First-principles data

## NiVO(OH)4·H2O [P1]
r2SCAN+U+rVV10 results
density: 3.47 g/cm³

## BeIr [Pm$\bar{3}$m]
r2SCAN results
density: 15.48 g/cm³
cohesive energy: 6.04 eV/atom
states at Fermi level: 0.566 per eV per atom

## NiTlO$_3$ [Pnma]
r2SCAN results
density: 9.74 g/cm³
cohesive energy: 3.95 eV/atom
states at Fermi level: 0.12 per eV per atom

## Li4Sn [R-3m]
r2SCAN results
density: 2.71 g/cm³
cohesive energy: 2.30 eV/atom
states at Fermi level: 0.192 per eV per atom

## SCl$_3$ [P$\bar{1}$]
r2SCAN+D4 results
density: 2.11 g/cm³
energy above competing phases: 83 meV/atom

## Gd2Pd5Se2S6 [C222]
r2SCAN results
density: 6.57 g/cm³
energy above competing phases: 38 meV/atom
cohesive energy: 4.46 eV/atom

## Cu2MoSe4 [P-42m]
r2SCAN+rVV10 results
density: 5.40 g/cm³
cohesive energy: 3.97 eV/atom

## Fe2As [P4/nmm]
r2SCAN results
density: 7.39 g/cm³
energy above competing phases: 42 meV/atom
cohesive energy: 4.10 eV/atom
states at Fermi level: 0.43 per eV per atom

## IrGa$_3$Se$_3$ [Cm]
r2SCAN+rVV10 results
density: 7.46 g/cm³
energy above competing phases: 8 meV/atom
cohesive energy: 4.16 eV/atom

## CrLiTe$_2$ [Pnnm]
r2SCAN results
density: 5.75 g/cm³
energy above competing phases: 90 meV/atom
cohesive energy: 3.06 eV/atom
states at Fermi level: 0.24 per eV per atom

## half-Heusler SnIrTa
PBE results
density: 13.51 g/cm³
energy above competing phases: -101 meV/atom
cohesive energy: 6.72 eV/atom

## BePO$_2$F$_3$ [Ima2]
r2SCAN results
density: 2.19 g/cm³
cohesive energy: 5.13 eV/atom

## BaCuSe$_2$O$_6$ [C2/c]
r2SCAN results
density: 4.54 g/cm³
energy above competing phases: -13 meV/atom
cohesive energy: 4.24 eV/atom

## KMn2Cd2P3 [R-3m]
r2SCAN+rVV10 results
density: 4.41 g/cm³
cohesive energy: 3.06 eV/atom

## UFeB4 [Cmmm]
r2SCAN results
density: 9.70 g/cm³
energy above competing phases: -11 meV/atom
cohesive energy: 6.31 eV/atom
states at Fermi level: 0.28 per eV per atom

## MnSn2F6 [P42/m]
r2SCAN+U results
density: 3.30 g/cm³
energy above competing phases: 67 meV/atom

## V$_2$Mg$_3$O$_5$ [R3m]
r2SCAN+U results
density: 4.40 g/cm³
energy above competing phases: 8 meV/atom

## LiCuO2 [R-3m]
r2SCAN+rVV10 results
density: 5.03 g/cm³
energy above competing phases: 15 meV/atom
cohesive energy: 4.17 eV/atom

## CaLa4As2Te [I4/mcm]
PBE results
density: 6.23 g/cm³
energy above competing phases: 80 meV/atom
cohesive energy: 4.52 eV/atom
states at Fermi level: 0.81 per eV per atom

## Cs2NaCeBr6 [Fm-3m]
r2SCAN+rVV10 results
density: 4.06 g/cm³
energy above competing phases: 9 meV/atom
cohesive energy: 3.68 eV/atom

## PbO [P6$_3$/m]
r2SCAN+rVV10 results
density: 8.71 g/cm³
energy above competing phases: 108 meV/atom
cohesive energy: 4.14 eV/atom
experiment: PbO (phase not stated): density 9.53 g/cm³ (specific gravity; yellow lead oxide, sold as litharge); PbO (red, P4/nmm): cohesive energy 3.4214 eV per atom (0 K)

## TaP$_2$ [Cmc2$_1$]
r2SCAN results
density: 8.38 g/cm³
energy above competing phases: 96 meV/atom
cohesive energy: 5.57 eV/atom
states at Fermi level: 0.53 per eV per atom
experiment: TaP2 (NbAs2 type, C2/m): density 8.41 g/cm³

## MnF$_2$ [Fd$\bar{3}$m]
r2SCAN+U results
density: 1.60 g/cm³
energy above competing phases: 234 meV/atom
experiment: MnF2 (tetragonal, P42/mnm): density 3980 kg/m³ (298 K)

## ScCoSi [P-62m]
r2SCAN results
density: 4.93 g/cm³
energy above competing phases: 87 meV/atom
cohesive energy: 5.17 eV/atom
states at Fermi level: 0.28 per eV per atom